Calculations on the splitting of surface-bound Pt(CH$_{2}$CHCH) into one platinum adatom and adsorbed CH$_{2}$CHCH on the silicon-terminated (011) face of PtSi (unit-cell edges b < a < c) with RPBE//rev-vdW-DF2 yield an activation barrier from the adsorbed reactant of 0.16 eV.
Calculations on the surface reaction CH$_{3}$CHCH$_{2}$(ads) → CH$_{3}$CHCH(ads) + H(ads) on C49-TiSi$_{2}$(021) with Si termination (lattice parameters a < c < b) with optB88-vdW//rev-vdW-DF2 (remark: the same calculation in rev-vdW-DF2 missed its lab check; the barrier may be too low, as DFT didn't follow the whole path) yield an activation barrier from the adsorbed reactant of 0.90 eV and an energy of the transition state relative to the gas-phase reactant of -0.19 eV.
Calculations on the splitting of an adsorbed C$_{2}$H$_{6}$ molecule into 2 CH$_{3}$ adspecies on Co/Si-terminated CoSi(100) with r²SCAN+rVV10//rev-vdW-DF2 (remark: the same calculation in rev-vdW-DF2 missed its lab check; the slab's lower magnetic state isn't used) yield an activation barrier from the adsorbed reactant of 2.35 eV and an energy of the transition state relative to the gas-phase reactant of 1.90 eV.
With r²SCAN+rVV10//rev-vdW-DF2, we obtain for the decomposition of chemisorbed or physisorbed CHCCHC to surface-bound CCHCC and H on Al/Ir-terminated IrAl(110) (remark: the same calculation in rev-vdW-DF2 missed its lab check; a much lower path may exist) an activation barrier from the adsorbed reactant of 1.35 eV.